Calculated properties

Formula & Method & Remark & Length of the breaking Ta-I bond in the transition state [angstrom] & Absolute value of the transition-state imaginary frequency, frozen slab [1/cm] & net QTAIM charge on the adsorbate in the transition state [e] & ZPE difference between transition state and initial state [eV] \\
\hline
Ta(NH₂)I₄* dissociation to Ta(NH₂)I₃* + I* over ε-TaN(101̄1) with N termination & rev-vdW-DF2 & the barrier may be far too high, as the path may not begin at the reactant's lowest pose & 3.34 & 10 & -0.73 & -0.03 \\